Simulation summary

compound & space group & system & method & theoretical bandgap energy [eV] & lab value \\
\hline
titanium dioxide & Pnma & (001)-oriented surface, 18.0 Å thick & DFT (PBE) & 2.70 & bulk TiO2 (phase not stated): band gap 3.01 eV \\
lithium thioindate & - & film with its surfaces parallel to the (11$\bar{2}$0) planes, with a thickness of about 8 Å, orientation given in the ordered crystal's own axes & PBE+D3(BJ) & 2.52 & - \\